Simulation summary

Compound	Case	Functional	Remark	Result
bond-breaking step MoO2Br2* → MoOBr2* + oxygen adatom on molybdenum (110) with a preadsorbed C2H5 density of 3.6 nm⁻²	periodic surface cell of 1.12 square nanometres	rev-vdW-DF2	the layer rearranges into a higher form than its reference, and a lower one may exist	zero-point correction to the forward barrier -0.01 eV
an O vacancy near the interface of amorphous HfO2 on monolayer WSe2	3.2 Å into the amorphous HfO2 from interface 1, total charge 0, reaction: the O vacancy + H2 → 2 H on its cations	r2SCAN+rVV10	one path at one site in one model; may include a change elsewhere in the stack; more than one step, with one saddle converged; only H's modes are counted; not checked against measurements	zero-point correction to the forward barrier (with hydrogen) -0.101 eV; zero-point correction to the forward barrier (with deuterium) -0.071 eV; zero-point correction to the reverse barrier (with hydrogen) -0.061 eV; zero-point correction to the reverse barrier (with deuterium) -0.043 eV; zero-point correction to the reaction energy (with hydrogen) -0.040 eV; zero-point correction to the reaction energy (with deuterium) -0.029 eV